First-principles data

With SevenNet-l3i5 (machine-learned potential), we obtain for AlRu2Ti [Fm-3m] (at the lattice parameters of TiNi2Al) a polycrystalline longitudinal sound velocity of 7.142 km/s, a shear sound speed (polycrystalline) of 3.035 km/s and a θD from the mean sound velocity of 437.2 K.

Calculations on Ag2Al3Co2 [Cm] (-1% [001] uniaxial strain) with PBE yield a DOS near EF (about ±0.2 eV) of 0.501 states/eV per atom, an E_strained − E_unstrained of 0.574 meV per atom and an axial stress under uniaxial loading (tensile positive) of -1.177 GPa.